When the tetragonal MoPt₄Rh₄(100) surface [I4/mmm] (8.2 Å film) is calculated with HSE (remark: doubtful: it includes the strain energy of another functional's geometry), the surface energy γ is 2.6 J/m2.
When the tetragonal scandium nickel borocarbide(100) surface [I4/mmm] (5.0 Å film) is calculated with r2SCAN+rVV10, the surface energy γ is 2.8 J/m2.
When the (010) surface of Zr8CN2 [C2/m] (7.7 Å film) is calculated with GGA-PBEsol, the surface energy γ is 2.0 J/m2.
We ran GGA-PBEsol on the monoclinic AsBi₃Se₃(010) surface [P2₁/m] (10.5 Å film) and found that its surface energy γ is 0.5 J/m2.
When the tetragonal CCaNNi(100) surface [P4/nmm] (6.8 Å film) is calculated with LDA (remark: doubtful: it includes the strain energy of another functional's geometry), the surface energy γ is 1.7 J/m2.
When the monoclinic MoTaW₄(001) surface [P2₁/m] (15.5 Å film) is calculated with MACE-MPA-0 (machine-learned potential), the surface energy γ is 3.3 J/m2.
We ran HSE on the hexagonal InSe₂V(112̄0) surface [P6̄m2] (9.8 Å film) (remark: doubtful: it includes the strain energy of another functional's geometry) and found that its surface energy γ is 0.6 J/m2.
When the triclinic Br₁₀CoY₆(001) surface [P1̄] (8.4 Å film) is calculated with r²SCAN, the surface energy γ is 0.1 J/m2.